First-principles data

CH$_3$CC on the (0001) surface of ruthenium precovered with 3.9 nitrogen atoms per nm², 1.02 nm² surface supercell by rev-vdW-DF2 (remark: this method missed its lab check on clean surfaces; the search may have missed a lower arrangement of the layer) => formation energy (against CH4(g) and H2(g)) 2.86 eV, change in adsorption energy from the clean surface (positive if weaker) 0.63 eV
SiCl2SiCl3 adsorbed on Si-terminated CoSi2(111) by RPBE//rev-vdW-DF2 (remark: the same calculation in rev-vdW-DF2 missed its lab check) => formation energy (against HCl(g), SiH4(g) and H2(g)) -3.37 eV
C vacancy near the interface of SiO2 on 4H-SiC(11-20), 2.2 Å into the 4H-SiC from interface 2, at a site bonded to 4 Si, Fermi level at the VBM of 4H-SiC, against graphite by HSE06 hybrid DFT (remark: one site in one model; not checked against measurements) => formation energy (charge -2) 8.44 eV
Co(CO)3 adsorbed on Co(0001) by optB88-vdW//rev-vdW-DF2 (remark: the same calculation in rev-vdW-DF2 missed its lab check; a ligand is bound by another atom than usual) => formation energy (against Co(s), CH4(g), H2O(g) and H2(g)) 3.79 eV
cyclo[CCCH(O)CHCHCH](ads) on Rh(211) by RPBE//rev-vdW-DF2 (remark: the same calculation in rev-vdW-DF2 missed its lab check) => formation energy (against H2O(g), CH4(g) and H2(g)) 8.90 eV
NH$_2$ on the (321) surface of molybdenum precovered with 7.2 fluorine atoms per nm², 1.11 nm² surface supercell by rev-vdW-DF2 (remark: this method missed its lab check on clean surfaces) => formation energy (against NH3(g) and H2(g)) -1.26 eV, change in adsorption energy from the clean surface (positive if weaker) 0.46 eV
Ta(HN(CH3)2)(N(CH3)2)3N adsorbed on N-terminated ε-TaN(10-11) by RPBE//rev-vdW-DF2 (remark: the same calculation in rev-vdW-DF2 missed its lab check) => formation energy (against Ta(s), CH4(g), NH3(g) and H2(g)) 7.28 eV
CHCNCH adsorbed on Ir(111) by RPBE//rev-vdW-DF2 (remark: the same calculation in rev-vdW-DF2 missed its lab check) => formation energy (against CH4(g), NH3(g) and H2(g)) 5.13 eV
MoCl2 adsorbed on Mo/Si-terminated tetragonal MoSi2(110) by optB88-vdW//rev-vdW-DF2 (remark: the same calculation in rev-vdW-DF2 missed its lab check) => formation energy (against Mo(s), HCl(g) and H2(g)) -2.44 eV
AlF$_2$ adsorbed on the Al-terminated Al$_3$Ta(110) surface by r²SCAN+rVV10//rev-vdW-DF2 (remark: the same calculation in rev-vdW-DF2 missed its lab check) => formation energy (against Al(s), HF(g) and H2(g)) -3.81 eV
cyclic adsorbate CCCHCHCHCH on the Si termination of TiSi(210) (lattice constants a > c > b) by rev-vdW-DF2 (remark: this method missed its lab check) => formation energy (against CH4(g) and H2(g)) 6.70 eV
Ti(CH3CH(CH3)O)2 adsorbed on N/Ti-terminated TiN(100) by r²SCAN+rVV10//rev-vdW-DF2 (remark: the same calculation in rev-vdW-DF2 missed its lab check) => formation energy (against Ti(s), CH4(g), H2O(g) and H2(g)) 0.91 eV